DFT results

- La2YHfP4 (space group P2/m): r2SCAN interband imaginary permittivity ε″ at 0.5 eV 2.8, interband imaginary permittivity ε″ at 0.75 eV 0.89, interband imaginary permittivity ε″ at 1 eV 0.45, interband imaginary permittivity ε″ at 1.25 eV 1.8, interband imaginary permittivity ε″ at 1.5 eV 6.3, interband imaginary permittivity ε″ at 2 eV 8.4
- monoclinic Y$_4$SbAs$_2$Se (space group P2/m): r²SCAN+rVV10 interband imaginary permittivity ε″ at 3 eV 9.3, interband imaginary permittivity ε″ at 5 eV 9.0